Computed values

Within LAK on r2SCAN geometries, an O atom (bonded to 1 In, 1 Ga and 2 Zn; 2.98 Å from the defect) at an O vacancy holding one H (charge -1; as H on metal; the missing O was bonded to 1 In and 3 Zn; nearest metals Zn at 1.7 Å, Zn at 1.9 Å, Zn at 2.6 Å, In at 3.1 Å and Ga at 3.3 Å) in amorphous InGaZnO4 (remark: such values missed their lab check; a learned potential made the glass; metals trap two of the electrons, and in HSE06 such forms are almost never as stable as charge +1) is found to have a ¹⁷O quadrupolar coupling constant C_Q of 2.67 MHz.